crystal, space group, method, electron density of states mass [m_e], effective density of conduction states at 300 K [per cm³], distance to the next conduction band [eV], hole mass [m_e], hole density of states mass [m_e], effective density of valence states at 300 K [per cm³]
N6 O1 P4, "Pnnm, orthorhombic", r2SCAN meta-GGA, 1.9, 6.7e+19, 0.00, 3.0, 9.3, 7.2e+20